formula; symmetry; theory; minimum eigenvalue of the hole effective-mass tensor [m_0]; largest principal effective mass of holes [m_0]; vertical energy spacing from the valence band edge to the next band below [eV]; closest approach in energy of the next band to the lowest conduction band in the vicinity of the CBM [eV]; minimum energy spacing between the highest and second-highest valence bands near the band edge [eV]; energy separation between the CBM and the opposite-spin conduction band edge [eV]
RbYO2; P63/mmc; a calculation of effective masses (r2SCAN on HSE06's structure, without spin-orbit coupling); 2.88; 15.43; 0.00; 0.52; 0.00; 0.00